* adsorbate-free GaSb(110), recoil ejection of Ga from the surface, kick along the outward normal to the Ga atom, which has 3 Ga-Sb bonds to the surface and lies 0.77 Å below the highest atom, 1.58 nm² cell at 0 K, one trajectory after a recoil of 5.505 eV: r2SCAN molecular dynamics upward displacement of the Ga atom at 121.84 fs 3.58 angstrom, upward displacement of the Ga atom at 143.61 fs 4.02 angstrom, upward displacement of the Ga atom at 173.87 fs 4.55 angstrom, upward displacement of the Ga atom at 208.25 fs 5.08 angstrom